{"formula": "amorphous SiO2 surface carrying 4.1 × 10¹⁴ OH/cm²", "case": "band of the rock of CH2 bonded to C and N (mixed with the rock of CH3 bonded to C; one mode per cell) at the reacting site after the step (O)2Hf(NEtMe)2* + H2O → (O)2Hf(NEtMe)(OH)* + HNEtMe (earlier: Hf(NEtMe)4 binds at O-H and loses NEtMe as HNEtMe, then the grafted group loses NEtMe as HNEtMe to another O-H), computational cell 1.5 nm² in area", "xc": "PBEsol", "remark": "such values missed their lab check in r2SCAN+rVV10; one small patch, and a learned potential made the glass; the product may have lower forms", "harmonic wavenumber [cm-1]": 765}